Calculated properties

Calculations on an ordered monolayer of the phosphonic acid C12H24F3O3P (R-PO(OH)2 → RPO3H* + H*, R = 12,12,12-trifluorododecyl, H* on a surface anion) on clean wurtzite ZnO(10$\bar{1}$0) slab (surface density 2.39 molecules per nm², 2 in each cell) with rev-vdW-DF2 (remark: not checked against measurements; protons moved, so the layer isn't quite the equation's product) yield an average reaction energy per adsorbate (uncoated surface and gas as reference, negative = favourable) of -4.09 eV and a reaction energy per unit area relative to the uncoated surface and gas-phase molecules (negative = favorable) of -9.8 eV/nm². Calculations on an ordered monolayer of the silanetriol C8H20O3Si (O-H* + R-Si(OH)3 → O-Si(OH)2R* + H2O, R = octyl) on Si(111), with one OH on each top Si atom (surface density 3.91 molecules per nm², 2 in each cell) with r²SCAN+rVV10 on rev-vdW-DF2 geometries (remark: not checked against measurements; the silanes aren't cross-linked) yield an average reaction energy per adsorbate (uncoated surface and gas as reference, negative = favourable) of -1.43 eV. Calculations on an ordered monolayer of the phosphonic acid C4H11O3P (R-PO(OH)2 → RPO3H* + ½ H2, R = butyl) on bare tetragonal W2N(001), of the β-Mo2N type (3.64 molecules per nm², 2 per cell) with optB88-vdW on rev-vdW-DF2 geometries (remark: not checked against measurements; the uncoated surface has a lower, rebuilt form) yield an average reaction energy per adsorbate (uncoated surface and gas as reference, negative = favourable) of -3.97 eV. With r²SCAN+rVV10 on rev-vdW-DF2 geometries, we obtain for an ordered monolayer of the sulfonic acid C18H38O3S (R-SO3H → RSO3* + H*, R = octadecyl, H* on a surface anion) on bare monoclinic ZrO2(001) (2.48 molecules per nm², 2 per cell) (remark: not checked against measurements; the surface may rebuild to a lower form; includes a rearrangement of the surface) an average reaction energy per adsorbate (uncoated surface and gas as reference, negative = favourable) of -4.45 eV.